strained cells' stresses (r2SCAN+rVV10) predicts that Rb2InGaTe4 (I-42m, no. 121) (temperature: 600, bands: hse06, carriers: electrons, doping: 19) has a longitudinal modulus, as AMSET was given it of 39 GPa.